Calculated properties

Q: What does GGA-PBEsol give for ordered Mg0.4Zn0.6S in C2?
A: The calculated E_gap is 2.54 eV.

Q: What does HSE give for the (010) BiK3O4 surface in P-1 (12.3 Å thin film)?
A: The calculated E_gap is 2.88 eV.

Task: estimate the LDA result for the (001) CoZrSi surface in Pnma (10.6 Å thin film).
Answer: calculated E_gap 0.00 eV

Q: What does HISS give for the (100) Nb6Ta surface in I4/mmm (4.9 Å thin film)?
A: The calculated E_gap is 0.00 eV.

Q: What does HSE give for a thin (10-10)-oriented layer of Pt2Fe (with a thickness of about 13 Å)?
A: The calculated E_gap is 0.00 eV.

Q: What does GGA-PBEsol give for the (100) surface of AgTaO3 in P4/mbm (11.0 Å film)?
A: The calculated E_gap is 2.14 eV.

Task: estimate the HSEsol result for In6PtSr2 in P-3m1.
Answer: calculated E_gap 0.00 eV

Task: estimate the HSE result for MoK2OF5 in I4mm.
Answer: calculated E_gap 3.35 eV

Task: estimate the GGA-PBEsol result for AgSbF6 in Fm-3m.
Answer: calculated E_gap 1.42 eV

Q: What does GGA-PBEsol give for NbTa2Se12I in P-42_1c (remark: doubtful: the cells may differ in a second way, such as a distortion that only some of them made, so their differences needn't come from the stated change)?
A: The calculated E_gap is 0.41 eV.

Task: estimate the HSEsol result for the (10-10) Zn2CdS2Se surface in P6_3mc (10.3 Å thin film).
Answer: calculated E_gap 2.57 eV

Q: What does MS-B86bl give for the (100) Pd2LaSbP surface in P4/nmm (4.5 Å thin film)?
A: The calculated E_gap is 0.00 eV.

Task: estimate the OFR2 result for Ga2In3Tl3C6 in Pm.
Answer: calculated E_gap 0.00 eV

Q: What does HSE give for Pt2RbSe2S in C2/m?
A: The calculated E_gap is 1.77 eV.

Q: What does r²SCAN give for the (010) Mo2VNbB4 surface in Amm2 (7.9 Å thin film)?
A: The calculated E_gap is 0.00 eV.

Task: estimate the HSE result for the (100) surface of LaSnO in P4/nmm (10.1 Å film).
Answer: calculated E_gap 0.00 eV

Task: estimate the r²SCAN result for ScIn2CrO6 in R3.
Answer: calculated E_gap 1.91 eV

Task: estimate the mBJ result for V4Ga3InO16 in C2.
Answer: calculated E_gap 2.54 eV

Q: What does HSE give for the (100) AuScBa surface in P4/nmm (14.5 Å thin film)?
A: The calculated E_gap is 0.00 eV.

Task: estimate the HSE03 result for a thin (10-10)-oriented layer of MnSc6As2 (slab thickness of about 12 Å, indexed in the ordered cell, Sc atoms nearest the surface replaced with Ti).
Answer: calculated E_gap 0.00 eV

Task: estimate the evGW0@PBEsol result for LiNaCO3 in P6_3/mmc.
Answer: calculated E_gap 5.98 eV

Task: estimate the HSE result for the (11-20) Ga3AuSc2 surface in P3m1 (6.5 Å thin film).
Answer: calculated E_gap 0.00 eV

Task: estimate the evGW@r²SCAN result for Co4P4Te3Se in Pc.
Answer: calculated E_gap 1.12 eV

Q: What does HSE give for the (101) surface of Ca2Rh in I4/mcm (9.2 Å film)?
A: The calculated E_gap is 0.00 eV.